First-principles data

1. TiPtO4 (I41md, No. 109): MACE-MPA-0+D3(BJ) (machine-learned potential) wavenumber of the lowest-lying optical phonon at the Brillouin zone centre (negative if imaginary) 98.23 1/cm
2. Ni2CuIn (I-4m2, No. 119): PBEsol wavenumber of the lowest-lying optical phonon at the Brillouin zone centre (negative if imaginary) 136.5 1/cm
3. MgMn2O8 (P-3m1, No. 164): PET-OMat-S+D3(BJ) (machine-learned potential) wavenumber of the lowest-lying optical phonon at the Brillouin zone centre (negative if imaginary) -61.40 1/cm
4. Hf5Ga (Cmmm, No. 65): PET-MAD-S 1.6 (machine-learned potential) wavenumber of the lowest-lying optical phonon at the Brillouin zone centre (negative if imaginary) 92.30 1/cm
5. VWSn (I4/mmm, No. 139): PET-OMat-S (machine-learned potential) wavenumber of the lowest-lying optical phonon at the Brillouin zone centre (negative if imaginary) 56.52 1/cm
6. Hf6GaBi2 (P-62m, No. 189): SevenNet-l3i5 (machine-learned potential) (remark: doubtful: it relaxed to a cell whose proportions differ from the given one's by over 8%) wavenumber of the lowest-lying optical phonon at the Brillouin zone centre (negative if imaginary) 50.86 1/cm
7. Ca3RhGa3Ge2 (P-62m, No. 189): PBEsol wavenumber of the lowest-lying optical phonon at the Brillouin zone centre (negative if imaginary) 98.33 1/cm
8. Ti4MnIr (P4/mmm, No. 123): MACE-MPA-0 (machine-learned potential) wavenumber of the lowest-lying optical phonon at the Brillouin zone centre (negative if imaginary) 96.20 1/cm